Calculated properties

crystal; symmetry; case; method; remark; result
a free-standing (111) film of 3 cation layers cut from monoclinic (P21/c) Hf0.5Zr0.5O2; -; Hf and Zr in alternate planes, with 4 × (O replaced by 2 F) on each face per 49 Å² cell; r²SCAN+rVV10; not checked against measurements; "mean bond length of F bound to 1 cation (at the surface) 1.89 Å; mean Bader charge of F bound to 1 cation (at the surface) -0.66 e; mean bond length of F bound to 2 cations (at the surface) 2.15 Å; mean Bader charge of F bound to 2 cations (at the surface) -0.74 e; mean bond length of F bound to 3 cations (at the surface) 2.25 Å; mean Bader charge of F bound to 3 cations (at the surface) -0.77 e"
2L MoS2 (3R, AbA/BcB); -; out-of-plane pressure of 1 GPa, stacking labeled bottom to top, anions in uppercase; r²SCAN+rVV10; not checked against measurements; "interlayer spacing between the facing atomic planes 2.990 Å; electrostatic potential step (vacuum above minus below) -69.9 mV; interlayer shear mode of rigid layers 24.8 cm-1; interlayer breathing mode of rigid layers 43.0 cm-1; splitting of the top two valence bands at K 75 meV; mean electrostatic potential at the upper layer's atoms minus the lower's -67.9 mV"
monoclinic HfO2; P2_1/c, #14; point defect Co_i, net charge +1, total spin 1, approximate point group Ci; PBEsol on HSE06 geometries; -; "net spin on all the Co atoms 1.81 electrons; net spin on all the Hf atoms -0.04 electrons; net spin on all the O atoms 0.24 electrons"
ZnF2(110) surface; -; ligand transfer F* + SiCl2(CH3)2 → Cl* + SiFCl(CH3)2, which hands Cl to a top Zn atom (originally bonded to 5 F), 1.65 nm² surface cell; r²SCAN+rVV10; -; "Bader charge of the reacting Zn atom at the transition state 1.46 e; Bader charge of the reacting F atom at the transition state -0.84 e; Bader charge of the reacting Si atom at the transition state 2.93 e; Bader charge of the reacting Cl atom at the transition state -0.66 e"
interstitial C at the coincidence interface of tetragonal MoSi2(110) with N-terminated wurtzite AlN(000-1); -; lowest-energy interstitial position, area per solute 0.71 nm², commensurate at 4:9 surface cells, twist angle of 0.1°, in-plane strains of -2.8% and -3.1% in AlN; DFT-r2SCAN; "not checked against measurements; an idealized interface, with no sites tried inside the AlN"; segregation energy from an interstitial site in bulk MoSi2 (negative if bound) -3.69 eV
gaseous Zr(NHMe)4; -; name: tetrakis(methylamido)zirconium; B2GP-PLYP-D3(BJ)//ωB97X-D3(BJ); not checked against measurements; "vertical ionization energy 8.00 eV; adiabatic ionization energy 7.18 eV"
Ru(0001), with a quarter layer of O in hcp hollows (2×2); -; "O atom (in C9H9O3Ru; bonded to C) of the adsorbed product of the step Ru(dmbd)(CO)3 → C9H9O3Ru* + H* (Ru(dmbd)(CO)3 dissociates at a C-H bond of one of the diene's methyls; dmbd = 2,3-dimethylbutadiene), coverage 0.99 per nm²"; r²SCAN ΔSCF on r²SCAN+rVV10 geometries; "not checked against measurements; the product may have lower forms"; "core-level O 1s binding-energy shift (relative to O bonded to C in gaseous Ru(dmbd)(CO)3, after adding the adsorbate-free surface's work function) -0.82 eV; initial-state part of the O 1s shift (relative to O bonded to C in gaseous Ru(dmbd)(CO)3, after adding the adsorbate-free surface's work function) 1.11 eV; final-state (screening) part of the O 1s shift (relative to O bonded to C in gaseous Ru(dmbd)(CO)3, after adding the adsorbate-free surface's work function) -1.93 eV"
cleavage of the Si–O bond by aqueous HF2⁻ in the Si(OSiH3)3-OH cluster model of SiO2; -; with 3 extra explicit water molecules and 1 M etchant, via an associative route; DLPNO-CCSD(T)/CBS//B3LYP-D4 plus ωB97M-V/SMD solvation; this method missed its lab check; "Gibbs energy of the reactant complex relative to the separated reactants (25 °C) 28.1 kJ/mol; Gibbs energy of the first transition state relative to the separated reactants (Si-F forms and 2 H transfers, 25 °C) 60.2 kJ/mol; Gibbs energy of the first intermediate relative to the separated reactants (adduct, 25 °C) 36.3 kJ/mol; Gibbs energy of the second transition state relative to the separated reactants (2 H transfers, 25 °C) 58.6 kJ/mol; Gibbs energy of the second intermediate relative to the separated reactants (adduct, 25 °C) 42.3 kJ/mol; Gibbs energy of the third transition state relative to the separated reactants (Si-O breaks, 25 °C) 53.5 kJ/mol"
wurtzite GaN; -; point defect Al_i, q = +3, without phonon-carrier scattering, orientational average; PBEsol (partly with r²SCAN force constants) + T-matrix and Boltzmann transport; "the same calculation in r2SCAN missed its lab check on dopants that give free carriers; the defect's scattering is probably a little low; rough, as it's largely extrapolated to long waves"; lattice thermal conductivity at 300 K (1e21 defects/cm³) 25.7 W/(m K)
aqueous conversion of [Ti(C2H4NO2)(OH)3(H2O)] (distorted octahedral, singlet, ligand bound by 1 O on N and 1 carbonyl O, protonated at amide N) to [Ti(C2H4NO2)(OH)3] (trigonal bipyramidal, singlet, ligand bound by 1 O on N and 1 carbonyl O, protonated at amide N); -; "balanced by liquid water; ligand, in any protonation state: acetohydroxamate"; ωB97M-V/SMD//B3LYP-D4 with no outer waters; not checked against measurements; standard Gibbs energy change at 25 °C -1.9 kJ/mol
the reaction IrCp(CO)2(g) + 5 HCOOH(g) → Ir(s) + 12 CO(g) + 15/2 H2(g); -; -; rev-vdW-DF2; this method missed its lab check, putting depositions too far uphill; "electronic reaction energy 12.85 eV; reaction free energy with each gas at 1 bar (200 °C) 1.79 eV; reaction free energy with each gas at 1 bar (300 °C) -0.08 eV; reaction free energy with each gas at 1 bar (400 °C) -1.96 eV"
reaction Ru(EtCp)2(g) + SiHCl3(g) → RuSi(s) + 2 cyclo[C(CHCH3)CHCHCHCH](g) + 3 HCl(g); -; -; rev-vdW-DF2; this method missed its lab check, putting depositions too far uphill; "electronic reaction energy 3.46 eV; reaction free energy with each gas at 1 bar (200 °C) 0.86 eV; reaction free energy with each gas at 1 bar (300 °C) 0.38 eV; reaction free energy with each gas at 1 bar (400 °C) -0.09 eV"
In-Ga-Zn oxide (amorphous, 1:3:6 metal atomic ratio); -; "Zn atom (neighbours O at 1.97, 2.03, 2.09 and 2.10 Å; H at 1.70 Å; nearest metal Zn at 2.95 Å; 1.7 Å from the defect) at interstitial H (charge 0; as H on metal; nearest metals Zn at 1.7 Å, In at 2.3 Å, Zn at 2.5 Å, Ga at 2.6 Å and Ga at 3.2 Å)"; LAK on r²SCAN geometries; "a learned potential made the glass; the structure isn't a minimum in HSE06; this form is never the stable one in HSE06"; "net s spin on the atom (in its PAW sphere) -0.013 electrons; net p spin on the atom (in its PAW sphere) 0.003 electrons; net d spin on the atom (in its PAW sphere) 0.070 electrons"
gaseous RhHCl2⁺; -; quartet, rearranged, cation of: dichlorohydridorhodium; ωB97X-D3(BJ); -; "harmonic wavenumber (mode 1 of 6 in ascending order) 28 cm-1; harmonic wavenumber (mode 2 of 6 in ascending order) 93 cm-1; harmonic wavenumber (mode 3 of 6 in ascending order) 231 cm-1; harmonic wavenumber (mode 4 of 6 in ascending order) 447 cm-1; harmonic wavenumber (mode 5 of 6 in ascending order) 552 cm-1; harmonic wavenumber (mode 6 of 6 in ascending order) 2907 cm-1"
gas-phase reaction InCl2(OH) → InCl(OH) + Cl; -; -; PBE0-D3(BJ); not checked against measurements; "bond dissociation enthalpy at 298 K 356.4 kJ/mol; reaction entropy at 298 K and 1 bar 131 J/(mol K)"
bare Pt(111) surface; -; "reaction [C2H5O]* + Ru(tmm)(CO)3 → [C2H5O]Ru(tmm)(CO)2* + CO (Ru(tmm)(CO)3 = tricarbonyl(trimethylenemethane)ruthenium) at a full inhibitor layer of ethanol (bound by EtOH → C2H5O* + ½ H2; 4.2 per nm²), lateral cell area 1.67 nm², under 10 Pa of gas"; transition-state theory on r²SCAN+rVV10; "not checked against measurements; an unconfirmed saddle; the reference layer relaxed to a lower form; with estimated vibrations"; "log10 of the net rate per site in s⁻¹, ignoring competing reactions (150 °C) -16.0; log10 of the net rate per site in s⁻¹, ignoring competing reactions (250 °C) -13.3; log10 of the net rate per site in s⁻¹, ignoring competing reactions (350 °C) -11.5"
dissociation of cyclo[CH2CH2CHCHCH]* into CpH* and H* on the Co(0001) surface; -; -; rev-vdW-DF2; -; "C-H distance in the transition state (breaking bond) 1.47 Å; magnitude of the transition state's imaginary frequency (rigid slab) 684 cm-1; net Bader charge on the adsorbate in the transition state -0.49 e; zero-point correction to the forward barrier -0.13 eV"
substitutional N on the O site in amorphous In-Zn-O (In:Zn = 2:1); -; at the oxygen position bound to indium at 2.09, 2.22 and 2.25 Å and to zinc at 2.47 Å before defect formation; HISS; "a learned potential made the glass; not checked against measurements, and a related check on crystals missed; one site in one model; includes a lasting rearrangement of the glass"; "transition level below conduction band (+1/-1) 0.28 eV; transition level above valence band (+1/-1) 2.48 eV"
MoSe2 (4 layers, stacked AbA BcB AbA BaB); -; stacking written from the bottom layer up, anion sites capitalized; optB86b-vdW; not checked against measurements; "mean electrostatic potential at layer 2's atoms minus layer 1's (from the bottom) -39.5 mV; mean electrostatic potential at layer 3's atoms minus layer 2's (from the bottom) 48.1 mV; mean electrostatic potential at layer 4's atoms minus layer 3's (from the bottom) -8.2 mV"
Ti solute atom at the [1-10]-axis Σ3 symmetric tilt CSL boundary on the (111) plane of bcc W; -; most energetically favourable interstice, solute density of one atom per 0.70 nm²; DFT-r2SCAN; this method missed its lab check; segregation energy from a substitutional site in bulk W (negative if bound) 1.14 eV
the gas-phase dissociative ionization e⁻ + SnF(OH)3 → Sn(OH)3 + F⁺ + 2 e⁻; -; -; r²SCAN-D4//ωB97X-D3(BJ); not checked against measurements; thermochemical threshold energy at 0 K 22.23 eV
gas-phase dissociative electron attachment e⁻ + Ta(NEtMe) → Ta + NEtMe⁻; -; -; B2GP-PLYP-D3(BJ)//ωB97X-D3(BJ); "not checked against measurements; spin-contaminated; an atom's spin-orbit lowering may be too small"; thermochemical threshold energy at 0 K 3.01 eV
gas-phase dissociation Cu(acac)(CO) → Cu(acac) + CO; -; acac: acetylacetonato; B2GP-PLYP-D3(BJ)//ωB97X-D3(BJ); not checked against measurements; bond dissociation energy at 0 K 1.73 eV
gas-phase reaction ZnMe(SMe) → ZnMe + SMe; -; -; a collision-limit estimate on ωB97M-V//PBE0-D3(BJ); not checked against measurements; "log10 of an upper bound on the high-pressure rate constant in s⁻¹ (200 °C) -18.8; log10 of an upper bound on the high-pressure rate constant in s⁻¹ (300 °C) -12.5; log10 of an upper bound on the high-pressure rate constant in s⁻¹ (400 °C) -8.0"
α-quartz SiO2(0001) with 9.7 geminal silanols per nm²; -; "C atom (in C12H33HfN4; bonded to 3 H and N; 1.6 Å above the adsorbate-free surface's top heavy atom; one of 2 alike) of reacted Hf(NEtMe)4 (turned into C12H33HfN4 (with H from the slab, on O)), coverage 0.70 per nm²"; r²SCAN ΔSCF on r²SCAN+rVV10 geometries; "its lab check passed, but had no case like this; other products may be lower"; core-level C 1s binding energy (from the vacuum level of the adsorbate-free surface, calibrated to one measured line) 290.15 eV
orthorhombic (Pca2_1) Hf0.5Zr0.5O2(111) ferroelectric capacitor with Ru(0001) electrodes at zero bias; -; tFE = 6 cation layers, ordered cations, hcp-Ru strained to the FE lattice, abrupt monodomain model, P vs. cubic fluorite, 1/2 extra O per outermost cation at the FE/top electrode interface, P_down state; LDA on r²SCAN+rVV10 geometries; not checked against measurements; shift of the top interface's electron barrier from the stoichiometric interface's 0.44 eV
F-terminated Si(100)-(2×1) (one F per dimer atom); -; "surface Si atom (bonded to 2 Si, and to O of the adsorbate; 1.4 Å below the adsorbate-free surface's top heavy atom) beside intact adsorbed MoO2Cl2, areal coverage of 0.85 per square nanometer"; PBEsol ΔSCF on r²SCAN+rVV10 geometries; "its lab check passed, but had no case like this; a bond of the surface opens"; "core-level Si 2p3/2 binding energy (from the vacuum level of the adsorbate-free surface, calibrated to one measured line) 106.16 eV; core-level Si 2p3/2 binding-energy shift (relative to the substrate's own line) 0.52 eV"
surface reaction TiH(NH2)F_ads → TiH(NH2)_ads + F_ads on TiN(100), N/Ti termination; -; -; r²SCAN+rVV10//rev-vdW-DF2; the same calculation in rev-vdW-DF2 missed its lab check; activation barrier from the adsorbed reactant 1.55 eV
AlN(10-10), with one NH2 on each top Al and one H on each top N; -; band of the symmetric C-H stretch of CH3 bonded to N (one mode per cell) at the reacting site after the step N-H* + Hf(NEtMe)4 → N-Hf(NEtMe)3* + HNEtMe, 0.9 nm² cell; DFT-PBEsol; "not checked against measurements; the product may have lower forms; rough, from few k-points"; infrared intensity (per cell, summed over both in-plane directions) 41 km/mol
orthorhombic Pca2_1 HfO2 doped with Si on 3.12% of the cation sites, with uncompensated vacancies on 3.12% of the O sites; -; σ = 0, Hf31SiO62 SQS (one configuration), lowest path found for P reversal of 32 f.u., no constraint on the path; DFT-r2SCAN; "not checked against measurements; the saddle is unconfirmed; a path that begins at a vacancy wasn't tried"; switching barrier 43.1 meV per formula unit
amorphous Ta2O5 with 4.7 OH per nm², carrying the product of Mo(CO)6 → Mo(CO)5* + CO; -; H2 adsorbed, 1.27 nm² cell; r²SCAN+rVV10; "one patch of a glass that a learned potential made; the slab has a lower form"; "shortest distance from the molecule's H to the surface's H 2.21 Å; net Bader charge of the adsorbed molecule 0.00 e"
electron-impact fragmentation of RuClBr gas into the cation RuCl⁺ and the atomic anion Br⁻; -; -; PBE0-D3(BJ)//ωB97X-D3(BJ); not checked against measurements; thermochemical threshold energy at 0 K 8.35 eV